Calculated properties

Task: estimate the r2SCAN+rVV10//rev-vdW-DF2 result for Al/Rh-terminated RhAl(110) with adsorbed Al(CH3)Cl2 (remark: the same calculation in rev-vdW-DF2 missed its lab check on binding energies; some starts fell apart, so it may be short-lived).
Answer: harmonic Gibbs free energy of adsorption at 10 Pa and 200 °C -0.79 eV, harmonic Gibbs free energy of adsorption at 10 Pa and 300 °C -0.54 eV and harmonic Gibbs free energy of adsorption at 10 Pa and 400 °C -0.28 eV

Q: What does HSE06 on r2SCAN+rVV10 geometries give for layered hexagonal (held flat) ZnO with Be on 41.7% of the cation sites (stress-free, one quasi-random Zn28Be20O48 cell) (remark: not checked against measurements)?
A: The total energy relative to the wurtzite structure is 209.7 meV per formula unit.